DFT results

[transition-state theory on ωB97M-V//r2SCAN+rVV10 (no better than guessing on published processes)] amorphous Si3N4 with NH2 and NH site densities of 4.3 and 4.3 nm⁻², respectively, vs. amorphous SiO2 with an OH site density of 4.1 nm⁻², initial uptake of HfCl4 after the inhibitor butanal (100 Pa; a full layer wherever it stays), precursor pressure at the surface 10 Pa (remark: r2SCAN+rVV10 missed its lab check on sticking probabilities; first steps on ideal surfaces, not a film's selectivity; one patch of a glass that a learned potential made; the slab has a lower form; this approach missed its lab check on selectivity): log10 of the Si3N4/SiO2 uptake rate ratio at 150 °C = 0.0, log10 of the Si3N4/SiO2 uptake rate ratio at 250 °C = 0.0, log10 of the Si3N4/SiO2 uptake rate ratio at 350 °C = 0.0